| Compound | Functional | Remark | Segregation energy referenced to the identical defect in bulk TiN (negative values favor segregation) [eV] |
|---|---|---|---|
| diffusion of the Ti vacancy along the Σ11 (113)[1-10] symmetric tilt grain boundary in rock-salt TiN | RPBE | not checked against measurements; not relaxed in its magnetic state | -0.37 |